Computed values

The (110) surface of Pt4Ru5 (I4/mmm) (thickness t = 11.5 Å) was studied in HSE06, where its computed band gap equals 0.00 eV.
Neutral antisite Ge on the Pd sublattice (Ge_Pd) in Ni2PdWGe2 (P4mm) (24-atom host supercell) was studied in r²SCAN+rVV10, where its density of states within about 0.4 eV of the Fermi level equals 0.570 states/eV per atom.
A neutral Cr vacancy defect (Va_Cr) (next to 8 V) in Cr5V3 (P4/mmm) (32-atom simulation cell, Cr-rich chemical potentials) was studied in HSE06 (remark: doubtful: it includes the strain energy of another functional's geometry), where its defect formation energy equals 2.08 eV.
Ni3Sb2As2 (P21/c) was studied in PET-OMat-S (machine-learned potential), where its volume equals 17.4 Å³/atom.
A neutral Cu vacancy defect (Vac_Cu) (site 4 of 4) in Cu9Pd2Pt (P4/mmm) (48 atoms per supercell, pure elements as reference) was studied in HSE06 (remark: doubtful: it includes the strain energy of another functional's geometry), where its defect formation energy equals 1.27 eV.
Within v2-sregTM, CuP4 (P21/c) is found to have a density of states within about 0.2 eV of the Fermi level of 0.337 states/eV per atom.
Within PBEsol, MoCo2Al (P4/mmm) is found to have a lowest optical phonon at the zone centre (negative if imaginary) of 176.3 cm⁻¹.
A two-dimensional crystal of ZrHfS2Se2 (P21/m) (4 layers thick) was studied in r²SCAN+D3(BJ)-ATM, where its cleavage energy equals 0.27 J/m2.